{"formula": "Ta-W compound TaW₈", "sg": "I4/mmm", "xc": "EAM (force field)", "cell volume per atom [Å³/atom]": 16.0}
{"formula": "C₄H₇BrINTe₂", "sg": "Cc", "case": "under 6 GPa", "xc": "PBEsol", "m_e* [m0]": 1.34}
{"formula": "yttrium niobate (YNbO₄)", "sg": "I4₁/amd", "xc": "PBEsol", "Θ_D (elastic) [K]": 413.4}
{"formula": "Pt2FeNi2Si2", "sg": "C2/m", "case": "spins up-up-down", "xc": "PBEsol", "magnetic moment [μ_B/atom]": 0.10}
{"formula": "InGa₆As₇ (indium gallium arsenide)", "sg": "R3", "xc": "PBEsol", "ΔE_f [eV/atom]": -0.29}
{"formula": "Ta-Ru-Co compound TaRuCo₂", "sg": "I4/mmm", "xc": "PBEsol", "ΔE_f [eV/atom]": -0.18}
{"formula": "ScTi2In3", "sg": "Cmmm", "xc": "PET-MAD-S 1.6 (machine-learned potential)", "remark": "without LO-TO splitting", "highest phonon wavenumber at q = 0 (without LO–TO splitting) [1/cm]": 240}
{"formula": "Hf-Au compound HfAu₄", "sg": "I4/m", "xc": "PBEsol", "cell volume per atom [Å³/atom]": 17.4}
{"formula": "Zn₂CdSeTe₂", "sg": "P3m1", "xc": "TPSSh", "computed E_gap [eV]": 0.92}
{"formula": "Cr-Pt-Au compound CrPt₆Au", "sg": "P4/mmm", "case": "spin-restricted", "xc": "mBEEF", "computed E_gap [eV]": 0.00}
{"formula": "fcc copper", "xc": "MEAM (force field)", "v_L (polycrystal) [km s⁻¹]": 4.856, "transverse elastic wave velocity in the polycrystal [km s⁻¹]": 2.399, "Θ_D (elastic) [K]": 352.3, "measured": "longitudinal speed of sound 4660 m/s (sheet, grade M-1, acoustic wave velocities), transverse speed of sound 2325 m/s (293 K), Debye temperature 320 K (calorimetric)"}
{"formula": "V-Ni-Pd compound VNiPd", "sg": "Pmmn", "xc": "r2SCAN", "cell volume per atom [Å³/atom]": 12.7}
{"formula": "Mg2YSbO6", "sg": "R3", "xc": "PBEsol", "ΔE_f [eV/atom]": -2.63}
{"formula": "Ti-Mn-Fe-Pt compound TiMnFePt", "sg": "Pmmm", "case": "uniaxially strained by +2.4% along [001]", "xc": "PBEsol", "magnetic moment [μ_B/atom]": 1.10}
{"formula": "ZnMnLa₂As₂S₂", "sg": "P4̄m2", "xc": "PBEsol+SOC", "magnetic moment [μ_B/atom]": 0.00}
{"formula": "YZr₂N₃ (yttrium zirconium nitride)", "sg": "I4/mmm", "xc": "OFR2", "cell volume per atom [Å³/atom]": 12.6}